Simulation summary

low-density a-InGaZnO4 model with ρ = 5.53 g·cm⁻³, In atom (bonded to 6 O; 3.89 Å from the defect) at an O vacancy holding one H (charge -1; as H on metal; the missing O was bonded to 2 In and 1 Zn; nearest metals Zn at 1.7 Å, In at 1.7 Å, In at 2.3 Å, Zn at 3.2 Å and In at 3.3 Å)
functional: HSE06 on r2SCAN geometries
remark: such values missed their lab check, which had only other elements; a learned potential made the glass; metals trap two of the electrons, and in HSE06 such forms are almost never as stable as charge +1; the sign means little, as η is near 1
C_Q(¹¹⁵In): 336 MHz